Calculated properties

(010) InAgSTe surface (No. 9), 13.0 Å film | HSE12 | computed smallest direct gap 2.126 eV
ScNi4Ga (F-43m) | HSE06 hybrid DFT | average DOS within approximately ±0.4 eV of the Fermi level 0.504 states/eV per atom